Simulation summary

Compound  Space group  Theory  Result
MoRhGaO6  P42nm  r²SCAN  energy separation between the two highest valence bands 0.00 eV
SnCu3Cs2F12  R-3m  r²SCAN  effective DOS N_v (T = 300 K) 2e+20 cm⁻³; valence-band separation E_v1 − E_v2 within the VBM spin channel 0.12 eV; separation of the valence-band edges of the two spin channels 0.08 eV
Al2CaSe2S2  Cccm  HSE06  theoretical smallest direct gap 4.44 eV; theoretical E_gap with SO coupling 4.30 eV
Al5Cu12Y2  R-3m  r²SCAN  absorption cross section per unit volume of a small sphere in water from 400 to 700 nm 24 μm²/μm³; absorption cross section per unit volume of a small sphere in water from 700 to 1350 nm 3.3 μm²/μm³